- a shorted capacitor of tetragonal (P4mm) BaTiO3 (001) between Fe(001) electrodes, 17 cation planes thick, ending in TiO2, bcc Fe strained to fit the film, abrupt single-domain model, at the interface that the polarization points away from: r²SCAN+rVV10 (remark: not checked against measurements) interfacial O–Fe contact density (O in the film, Fe in the electrode) 12.7 per nm², minimum O(film)–Fe(electrode) interatomic distance d_min 1.94 Å, average O–Fe contact length (O in the film, Fe in the electrode) 1.94 Å, interfacial Ti–Fe contact density (Ti in the film, Fe in the electrode) 31.8 per nm², minimum Ti(film)–Fe(electrode) interatomic distance d_min 2.88 Å, average Ti–Fe contact length (Ti in the film, Fe in the electrode) 3.00 Å